Simulation summary

Dy2PdGa3 in Cm
functional: r2SCAN meta-GGA
remark: 4f moments left out
magnetic moment per atom: 0.00 μB/atom

BaAg₂O₂ in #141
functional: HSE06 hybrid DFT
magnetic moment per atom: 0.00 μB/atom